{"compound": "Hf₅CoAs₃", "space_group": "Pnma", "method": "DFT (r2SCAN)", "electronic density of states N(E_F) with SO coupling [per eV per atom]": 0.38}
{"compound": "Mg₃Au₃Al₂", "space_group": "P6₃/mcm", "method": "DFT (r2SCAN)", "electronic density of states N(E_F) with SO coupling [per eV per atom]": 0.29}
{"compound": "LaScZrIr₂", "space_group": "I-4m2", "method": "DFT (r2SCAN)", "electronic density of states N(E_F) with SO coupling [per eV per atom]": 0.66, "cohesive energy E_c including the spin-orbit interaction [eV atom⁻¹]": 6.10}
{"compound": "Tl₂ZnNp₃O₁₂", "space_group": "C2/m", "method": "DFT (r2SCAN)", "electronic density of states N(E_F) with SO coupling [per eV per atom]": 0.51}
{"compound": "Sr₂Os₃B₅", "space_group": "C2", "method": "DFT (r2SCAN)", "electronic density of states N(E_F) with SO coupling [per eV per atom]": 0.34}
{"compound": "LaRh₄Sn₆", "space_group": "I-42m", "method": "DFT (r2SCAN)", "electronic density of states N(E_F) with SO coupling [per eV per atom]": 0.34}
{"compound": "YbZn3O4", "space_group": "Cmmm", "method": "DFT (r2SCAN)", "electronic density of states N(E_F) with SO coupling [per eV per atom]": 0.64}
{"compound": "HfTiRh₂", "space_group": "P4/mmm", "method": "DFT (r2SCAN)", "electronic density of states N(E_F) with SO coupling [per eV per atom]": 0.88, "cohesive energy E_c including the spin-orbit interaction [eV atom⁻¹]": 6.13}